rutile-type IrO2 was studied in r2SCAN+SOC, where its N(E) within ~0.4 eV of EF equals 0.441 states/eV per atom.

Within mBEEF, hexagonal BiAgEu [P6_3mc, #186] is found to have a magnetic moment per atom of 2.33 Bohr magnetons per atom.